Simulation summary

Al2Y in Fd-3m, randomly located aluminum vacancy defects (V_Al), 9% of Al sites, equivalent to 5.9 per 100 total lattice sites by DFT-PBEsol => shortest Y–Y distance 3.24 Å, minimum interatomic distance r_min for Y-Al pairs 3.15 Å, shortest Al–Al distance 2.68 Å
the gas-phase ion-pair formation e⁻ + SiMe3(tBu) → SiMe2(tBu)⁺ + CH3⁻ + e⁻ by ωB97M-V//ωB97X-D3(BJ) (remark: not checked against measurements) => minimum energy thermochemically required for the reaction at 0 K 9.88 eV
the reaction CHNC* → HCN* + C* on Mo(111) by rev-vdW-DF2 (remark: this method missed its lab check) => transition-state energy relative to the adsorbed reactant 1.00 eV
the gas-phase protolysis TiBr4 + HCOOH → Ti(HCOO)Br3 + HBr by ωB97M-V//ωB97X-D3(BJ) (remark: this method missed its lab check on transition metals' reaction enthalpies) => enthalpy of reaction at 298 K 18.8 kJ mol⁻¹, Gibbs free energy of reaction at 100 °C and 1 bar 20.6 kJ mol⁻¹, Gibbs free energy of reaction at 200 °C and 1 bar 20.8 kJ mol⁻¹, Gibbs free energy of reaction at 300 °C and 1 bar 20.8 kJ mol⁻¹, Gibbs free energy of reaction at 400 °C and 1 bar 20.7 kJ mol⁻¹
hydroxylated wz-ZnO(0001) (5.6 μ-OH nm⁻²), surface Zn atom (bonded to 5 O; 1.1 Å below the adsorbate-free surface's top heavy atom; one of 2 alike) beside intact adsorbed aniline, θ = 0.92 nm⁻² by r2SCAN+rVV10 (remark: the slab has an unscreened polarization field; a bond of the surface opens) => shortest Zn–O bond 1.99 Å, longest Zn–O bond length 2.22 Å
gaseous Pd(OAc), name: (acetato)palladium by binary-encounter-Bethe (BEB) theory on Hartree-Fock orbitals with an ωB97M-V threshold (remark: not checked against measurements; its ionization threshold is unsure; Hartree-Fock's electronic state may differ from DFT's) => k_ion (Maxwellian electrons, k_BT = 2 eV) 2.4e-16 m³/s, k_ion (Maxwellian electrons, k_BT = 3 eV) 2.1e-15 m³/s, k_ion (Maxwellian electrons, k_BT = 5 eV) 1.4e-14 m³/s, k_ion (Maxwellian electrons, k_BT = 10 eV) 7.8e-14 m³/s
hexagonal molybdenum ditelluride, antimony replacing molybdenum by DFT-HSE06 => shortest Sb–Te bond length, q = +1 2.79 Å, Sb off-site displacement, q = +1 0.82 Å, shortest Sb–Te bond length, q = 0 2.78 Å, Sb off-site displacement, q = 0 0.79 Å, shortest Sb–Te bond length, q = -1 2.82 Å, Sb off-site displacement, q = -1 0.50 Å
4H-SiC in P63mc, interstitial Mo, in its lowest form at each charge by DFT-r2SCAN (remark: not checked against measurements) => defect relaxation volume for q = 0 14.7 Å^3, slope of the defect formation energy versus biaxial strain in the (001) plane (tensile positive) for charge state 0 -535 meV/%, strain derivative of the defect formation energy under uniaxial tension along [100], charge state 0 -214 meV/%